First-principles data

bare Si0.5Ge0.5(100), with buckled dimers (p(2×2)), surface Ge atom (bonded to 2 Si and Ge, and to Si of the adsorbate; 0.5 Å below the adsorbate-free surface's top heavy atom) beside reacted Si2Cl6 (split into Cl5Si2 (on Ge) and Cl (on Si)), coverage 0.82 per nm² by PBEsol ΔSCF on r²SCAN+rVV10 geometries (remark: its lab check passed, but had no case like this; one random arrangement of the alloy; a 3p hole stands in for the 3d one; other products may be lower) => Ge 3d5/2 binding energy (referenced to the vacuum level of the adsorbate-free surface, calibrated to one measured line) 34.16 eV, Ge 3d5/2 BE shift from the substrate signal 0.23 eV
adsorbate-free Ir(111), band of the Ir-C stretch of CH2 bonded to C and Ir (one mode per cell) at the reacting site before the step ZnEt* → Zn* + Et* (earlier: ZnEt2 dissociates at its bond to Et), simulation cell of 1.0 nm² by r²SCAN+rVV10 (remark: noisy force constants) => bond-parallel Cartesian force constant k∥ between the two bonded atoms 6.4 eV/Å²
Cu (Fm-3m), solute Pt on the (111) surface, unreconstructed, with the A step (close-packed, with a square microfacet), on the vicinal (557) surface with terraces 12.4 Å wide, one Pt per 7.6 Å of step by r²SCAN+rVV10 on rescaled PBEsol geometries (remark: this method missed its lab check; the binding is too near zero to tell its sign) => energy gain on moving from the preferred terrace site to the preferred step site (positive if more stable at the step) 0.05 eV, change in step energy per unit length on moving Pt from the terrace to the step -6 meV/Å, log₁₀(θ_step/θ_terrace) for the most favorable step and terrace sites in the dilute Boltzmann limit at 25 °C 0.8, log₁₀(θ_step/θ_terrace) for the most favorable step and terrace sites in the dilute Boltzmann limit at 200 °C 0.5, log₁₀(θ_step/θ_terrace) for the most favorable step and terrace sites in the dilute Boltzmann limit at 400 °C 0.4
molybdenum disilicide (MoSi2) (I4/mmm, tetragonal), (001) cleavage through a layer of interstitial B, C11b structure, 2.44 B per nm² or 1 per 4 primitive cells of the plane, neutral cell, cut between atomic planes 1.33 Å apart, with Si outermost on both sides, with B in the crystal before cleaving by r2SCAN => q_Bader(B) -2.29 e, minimum B-Si distance 1.967 Å, dilation normal to the plane of the sheet 0.04 Å
hydroxylated monoclinic ZrO2(-111), with 4.5 bridging OH per nm², Hf atom (bonded to 4 N, and to 2 O of the surface) of intact adsorbed Hf(NEtMe)4, coverage 0.75 per nm² by r²SCAN ΔSCF on r²SCAN+rVV10 geometries (remark: not checked against measurements; at best metastable, as a reacted form is lower; a bond of the surface opens; less sure for a transition metal in a compound) => Hf 4f7/2 binding energy shift relative to Hf bonded to 4 N in gas-phase Hf(NEtMe)4 0.13 eV, initial-state part of the Hf 4f7/2 binding-energy shift relative to Hf bonded to 4 N in gaseous Hf(NEtMe)4 1.13 eV, final-state effect on the Hf 4f7/2 core-level binding-energy shift relative to Hf bonded to 4 N in gas-phase tetrakis(ethylmethylamido)hafnium (TEMAH) -1.00 eV
interstitial O near the interface of Al2O3 on cation-terminated In0.5Ga0.5As(001), 0.7 Å into the In0.5Ga0.5As from interface 2, the lower cation-terminated (001) face of In0.5Ga0.5As against Al2O3, bonded to 1 Al + 1 Ga + 1 In at charge 0, bonded to 1 Al + 1 Ga at charge -2 by HSE06 (remark: one site in one model; the defect moves or rebonds away from this site; this method missed its lab check) => a_iso (115In, atom with the most spin, q = -1) 6596.6 MHz
zirconium (Zr) (P63/mmc, hexagonal), interstitial Li diffusion by RPBE on r²SCAN geometries (remark: the same calculation in r2SCAN missed its lab check) => highest saddle-point energy relative to the substitutional solute 1.83 eV
alpha-quartz silicon dioxide, Hf_Si–S_O center, charge -1, spin 1/2, about C1 symmetry, nucleus: Hf with 3 O at 1.94 to 1.97 Å and 1 S at 2.42 Å, part of the defect and with the most spin by HSE06 (remark: hardly checked against measurements for such a metal; this charge is never the stable one; the orbital term is left out, and may be large; the isotropic part lacks core polarization) => isotropic hyperfine coupling constant of ¹⁷⁷Hf 277 MHz, axial part (A∥ − A_iso)/2 of the ¹⁷⁷Hf hyperfine tensor 16.1 MHz
MoOF4* → MoF4* + O* on Mo(110) precovered with 14.3 Al/nm², A = 1.12 nm² by rev-vdW-DF2 (remark: this method missed its lab check on clean surfaces' barriers; an adsorbed state may be short-lived; it may split as it lands; the barrier may be far too high, as the path may not begin at the reactant's lowest pose; the barrier may be far too high, as the top wasn't joined to the reactant; no saddle, as the path falls straight to the products) => maximum energy along the proposed reaction path, relative to the adsorbed reactant 0.38 eV
cyclo[C(CH3)(SiCl3)CHCHCHCH] adsorbed on Sc/Si-terminated ScSi(010) (axes c < a < b) by r²SCAN+rVV10//rev-vdW-DF2 (remark: the same calculation in rev-vdW-DF2 missed its lab check on binding energies; some starts fell apart, so it may be short-lived) => adsorption free energy in the harmonic approximation at 200 °C and 10 Pa -0.13 eV, adsorption free energy in the harmonic approximation at 300 °C and 10 Pa 0.17 eV, adsorption free energy in the harmonic approximation at 400 °C and 10 Pa 0.46 eV
amorphous In-Ga-Zn oxide (In:Ga:Zn = 1:3:6), O atom (bonded to 3 Ga at 1.89 to 1.90 Å), defect-free, quenched sample 7 by HSE06 on r²SCAN geometries (remark: such values missed their lab check; a learned potential made the glass) => ¹⁷O C_Q 6.31 MHz
hydroxylated (0001) slab of wurtzite ZnO (bridging OH: 5.6 nm⁻²), surface Zn atom (bonded to 3 O, and to O of the adsorbate; 1.5 Å below the adsorbate-free surface's top heavy atom) beside the adsorbed product of the step O-ZnMe* + H2O → O-Zn(OH)* + CH4 (earlier: ZnMe2 binds at O-H and loses Me as CH4), areal coverage of 0.92 per square nanometer by HSE06 ΔSCF on r²SCAN+rVV10 geometries (remark: its lab check passed, but had no case like this; the slab has an unscreened polarization field; the slab's own field lowers the top's lines by roughly 0.2 eV against the substrate's; its calibration, in a metal, may not carry over; the product may have lower forms) => Zn 2p3/2 binding energy (referenced to the vacuum level of the adsorbate-free surface, calibrated to one measured line) 1024.15 eV
4H-silicon carbide, Ti_Si–C_i center, 4H polytype, charge +1, spin 1/2, on the quasi-cubic site of Si, about Cs symmetry, nucleus: Ti with 6 C at 1.98 to 2.59 Å, part of the defect, 2.31 Å from the atom with the most spin by r²SCAN on HSE06 geometries (remark: transition-metal guests' couplings missed their lab check; this charge is never the stable one; much of the isotropic part may be the PAW potential's error; the orbital term is left out, and may be large; in a test radical the isotropic part was over 25% off the all-electron value) => ⁴⁷Ti isotropic hyperfine coupling constant 11.2 MHz
wurtzite gallium(III) nitride (P63mc, hexagonal), Ca_Ga, charge +1, spin 1, about Cs symmetry, nucleus: Ga with 4 N at 1.94 to 1.95 Å, 4.68 Å from the atom with the most spin, mean of 2 alike by PBEsol on HSE06 geometries => net unpaired spin inside the atomic Voronoi polyhedron 0.002 electrons
dissociation of adsorbed (CH3)2NNH2 into adsorbed N(CH3)2 and adsorbed NH2 on Rh(111) bearing 1.9 acetylacetonate ligands per nm², 1.57 nm² cell, acac: acetylacetonate by rev-vdW-DF2 (remark: this method missed its lab check on clean surfaces' barriers; any barrier to entering the layer is left out) => Ea,app (from the gas-phase reactant) -1.17 eV
alpha-aluminium oxide, C_Al–La_Al center, charge 0, spin 1/2, about C1 symmetry, nucleus: O with 3 Al at 1.79 to 1.84 Å, 2.45 Å from the atom with the most spin by HSE06 => ¹⁷O A-tensor eigenvalue of smallest magnitude -13.8 MHz, ¹⁷O principal hyperfine coupling constant (middle by magnitude) -13.8 MHz, oxygen-17 hyperfine interaction tensor eigenvalue farthest from zero -30.2 MHz, core correction A1c to the ¹⁷O Fermi-contact hyperfine coupling 3.86 MHz
SiHCl3* on Si-terminated NiSi2(111) precovered with 15.6 Si*/nm², A = 1.15 nm² by rev-vdW-DF2 => adsorbate net charge from Bader charge analysis -0.05 e, adsorption-induced work function change -0.36 eV, highest harmonic wavenumber of the adsorbate 2234 cm-1
monoclinic hafnium dioxide (P21/c, monoclinic), Nb_Hf–Y_Hf center, charge -1, spin 1/2, about C1 symmetry, nucleus: Nb with 7 O at 2.00 to 2.26 Å, part of the defect and with the most spin by PBEsol on HSE06 geometries (remark: transition-metal guests' couplings missed their lab check; the orbital term is left out, and may be large) => dipolar ⁹³Nb hyperfine coupling T (A∥ = A_iso + 2T) -88.4 MHz
amorphous oxide of Ga and Zn in the atomic ratio 2:1, O atom (bonded to 2 Ga and 1 Zn; 2.82 Å from the defect) at an O vacancy (charge +2; the missing O was bonded to 2 Ga and 1 Zn; nearest metals Zn at 1.7 Å, Ga at 2.2 Å, Ga at 2.6 Å, Ga at 3.1 Å and Zn at 3.1 Å) by r2SCAN (remark: not checked against measurements; a learned potential made the glass; includes a lasting rearrangement of the glass; without the cell's charged background, about 0.2 eV higher per unit of positive charge; with the core hole its sign may differ) => ΔEB(O 1s, initial state) with respect to the pristine-film O average 0.16 eV, O 1s binding energy shift in the initial-state approximation, relative to the same atom without the defect -0.34 eV
bixbyite In2O3 (Ia-3), Ti on In's site next to a vacancy of In, charge -2, on the In site with 6 O at 2.18 Å and the In site with 6 O at 2.13 to 2.23 Å, atom: O with 3 In at 2.04 to 2.13 Å, 2.5 Å from the defect by r²SCAN ΔSCF (remark: such values missed their lab check) => O 1s core-level shift (CLS) referenced to the ideal bulk crystal -1.51 eV, initial-state component of the oxygen 1s XPS chemical shift, referenced to the defect-free host -1.60 eV, core-hole screening component of the oxygen 1s XPS chemical shift vs. the defect-free crystal 0.09 eV
Al2SbAs (P-4m2, tetragonal), I_Sb, chemically ordered alloy by r²SCAN+rVV10 => QTAIM charge of the I atom with the defect in the +2 charge state -0.83 e, QTAIM charge of the I atom with the defect in the +1 charge state -0.82 e, QTAIM charge of the I atom with the defect in the 0 charge state -0.87 e
diamond cubic silicon, Bi_Si–C_Si center, overall spin moment 0 μB when the defect charge is +1, 1 μB when it is 0 by DD-r²SCAN (remark: such values missed their lab check) => Franck–Condon shift dFC in charge state +1, from the geometry of charge state 0 0.33 eV, HR factor, q = +1, starting at the q = 0 geometry 10, effective vibrational quantum ħΩ at charge +1 along the generalized coordinate Q between charge states +1 and 0 32 meV, Franck–Condon shift dFC in charge state 0, from the geometry of charge state +1 0.20 eV, HR factor, q = 0, starting at the q = +1 geometry 8.8, effective vibrational quantum ħΩ at charge 0 along the generalized coordinate Q between charge states +1 and 0 23 meV
HZO (HfZrO4) (Pc, monoclinic), H_i–H_i center, polar orthorhombic phase, Hf and Zr in alternate (001) planes, charge -2, C1 symmetry, local vibrational mode: the 6th highest of 6, shared by the defect's H and H by r2SCAN => fraction of the mode's kinetic energy on the defect H atom that is closer to its nearest Zr 0.62, fractional contribution to the mode's kinetic energy from the defect hydrogen atom whose nearest zirconium neighbour is further away 0.25, fraction of the mode's kinetic energy on one O atom 2.25 Å from the defect H atom 0.03
(La, Na) co-doped SrZrO3 perovskite (1 La and 1 Na on Sr sites per 8 f.u.), lowest-energy configuration found, zero stress, space group Pm, pseudocubic axes with a ≤ b ≤ c by LDA (remark: not checked against measurements; the cell is polar, so this may be a frozen ferroelectric's response; includes local shifts around the defects) => polarization estimated from nominal ionic charges 6.8 μC/cm2